Nb4N3 (space group I4/mmm), F(i) migration, at the energy minimum F displaces one N atom and sits on its lattice site | RPBE on rescaled r2SCAN geometries (remark: not checked against measurements; the lowest interstitial has a host atom off its site, which may take a high barrier to reach) | migration barrier for diffusion in three dimensions (without zero-point energy): 2.93 eV | migration barrier for diffusion in three dimensions (with zero-point energy from r2SCAN): 2.95 eV
an antiparallel bilayer of CaI2 in AbC AcB stacking, sites lettered from the bottom, anions in capitals | optB86b-vdW (remark: not checked against measurements; sensitive to the choice of valence shells) | interlayer spacing between the facing atomic planes: 3.429 Å